Computed values

Formula & Symmetry & System & Functional & Result \\
\hline
HfZrO4 (HZO) & I-4m2, #119 & (001)-plane biaxial strain: +1.5% & DFT (PBEsol) & volume 14.1 Å³/atom \\
YFClI & R3m & - & HSE06+D3(BJ) & calculated smallest direct gap 3.790 eV; shear modulus (Hill average) 18.26 GPa; Young's modulus (Hill average) 46.89 GPa; elastic constant C11 108.1 GPa; elastic constant C12 48.40 GPa; elastic constant C13 10.66 GPa \\